First-principles data

HSE12 gives a (110)-oriented MoSc3N4 surface (P2/c, no. 13) (slab thickness = 7.9 Å) (remark: doubtful: it includes the strain energy of another functional's geometry) a surface energy σ of 2.09 J m⁻². PBEsol gives Bi substituting for Te in Pb4Se3Te (P4/mmm) (1 in 4) (remark: doubtful: the moment doesn't fit the electron count, so bands are partly filled on this k-mesh) a net magnetic moment of the simulation cell (spin only) of 0.555 μB and a maximum local spin moment of 0.090 μB. HSE06 predicts that Nb4Ti (I4/m, no. 87) has a calculated E_g of 0.00 eV. r²SCAN predicts that a neutral Ti vacancy (site 2 of 2) in VTi2ScO6 (R3, no. 146) (pure-element reservoirs, 40-atom supercell) (remark: doubtful: the reference from which the result counts may be unsound) has a ΔE_f of 2.07 eV. LDA predicts that the (11-20) surface of MgHgZn2S4 (R3m) (5.9 Å film) has a conduction band minimum below the vacuum level of 3.81 eV. BEEF-vdW predicts that a (010)-oriented AlWO4 surface (P2_1/c, no. 14) (slab thickness = 9.0 Å) has an electronic DOS in a window of about ±0.2 eV centered on the Fermi energy of 0.426 states/eV per atom. r²SCAN predicts that W3TaSe7Te (P3m1, no. 156) has an electronic DOS in a window of about ±0.4 eV centered on the Fermi energy of 0.246 states/eV per atom. HSE06 gives a (11-20)-oriented Ni4LaCaGe2 surface (P-6m2, no. 187) (slab thickness = 8.1 Å) a calculated E_g of 0.00 eV. PBEsol gives Pd2GeSi (P21) an a of 4.951 angstrom, a unit cell dimension b of 4.705 angstrom, a length of lattice vector c of 5.155 angstrom, a theoretical density of 8.725 g/cc, an average nearest-neighbour interatomic distance of 2.480 angstrom and an angle β between the conventional lattice vectors a and c of 96.37 degrees. r²SCAN predicts that a (010)-oriented α-OsP4 surface (slab thickness = 14.0 Å) has an ionisation energy of 5.61 eV. r²SCAN gives RuNb4 (C2/m, no. 12) a volume of 17.0 A^3/atom. r²SCAN gives a neutral Mg vacancy in CrY3Mg2S8 (R-3m, no. 166) (periodic cell with 28 atoms) a net magnetic moment of the simulation cell (spin only) of 4.003 μB and a maximum local spin moment of 2.952 μB. LDA gives a substitutional Cu impurity at the Si site in Cr3Si-type Mo3Si (site fraction 1/8) (remark: doubtful: it includes the strain energy of another functional's geometry) an energy of substitution of 1.49 eV. HSE06 predicts that a (001)-oriented BiPdAs surface (P2_13, no. 198) (slab thickness = 6.3 Å) has a calculated E_g of 0.00 eV. HSE06 gives a (100)-oriented Al2In3AsSb4 surface (I-4m2, no. 119) (slab thickness = 4.5 Å) an average nearest-neighbour interatomic distance of 2.651 angstrom, a height difference between the highest and lowest nuclei in the film of 3.157 angstrom and a minimum interatomic distance of 2.378 angstrom. r²SCAN gives ZnAgScY (F-43m, no. 216) a volume of 21.4 A^3/atom. r2SCAN+D4 gives a substitutional As impurity at the S site (site 3 of 3) in a sheet of In2S3 (site fraction 1/12) a net magnetic moment of the simulation cell (spin only) of 1 μB and a maximum local spin moment of 0.502 μB. r2SCAN+D3(BJ) gives SnNb2O6 (C2/c, no. 15) a formation energy per atom of -2.60 eV per atom. HSE06 gives S substituting for P in B2PAs (Cm) (under +1.2% of biaxial strain in the (10-10) plane ({211} on the underlying cubic axes), 1 in 9) (remark: doubtful) an energy of substitution of 2.32 eV. r²SCAN predicts that MnTlSbI6 (P312, no. 149) (remark: doubtful: two programs disagree under PBEsol) has an effective mass of electrons of 1.23 m_e. HLE16 predicts that KIn2ClBr2 (I4/mmm) has an effective mass of electrons of 0.45 m_e. LDA predicts that a (100)-oriented NbCoGe2 surface (P4/nmm, no. 129) (slab thickness = 5.5 Å) (remark: doubtful: it includes the strain energy of another functional's geometry) has a surface energy σ of 2.22 J m⁻². LDA gives I substituting for Se (next to 3 Cd and 3 Pb) in Pb4CdSe2Te3 (Cm) (1 in 6) (remark: doubtful: it includes the strain energy of another functional's geometry) an energy of substitution of 0.01 eV. r²SCAN gives a (001)-oriented RuAsSe surface (P2_1/c, no. 14) (slab thickness = 8.5 Å) a work function φ of 4.91 eV.